DFT results

Within LDA, rhombohedral Ru₇W₆ [#166] is found to have a calculated bandgap energy of 0.00 eV.
Be5STe4 [Imm2] was studied in HSE06, where its calculated bandgap energy equals 2.27 eV.
Within PBEsol, NiZnGe6N6 [Fm-3m] (remark: doubtful: the gap is so narrow that the bands may be crossed or inverted) is found to have a calculated bandgap energy of 0.13 eV.
ZnAl2SnN4 [Pm] was studied in HSE06@PBE, where its calculated bandgap energy equals 2.21 eV.
Within LDA, rhombohedral BiAlMg₂O₆ [#146] is found to have a calculated bandgap energy of 1.70 eV.
Within M06-SX, orthorhombic CH₄N₂O [#18] (P = 0.5 GPa) is found to have a calculated bandgap energy of 7.58 eV.
Within evGW@r2SCAN, SO2 [Aea2] is found to have a calculated bandgap energy of 8.15 eV.
trigonal MoCr₂Se₄Te₂ [#156] (P = 4.5 GPa) was studied in HSEsol (remark: not the ground state; doubtful), where its calculated bandgap energy equals 0.00 eV.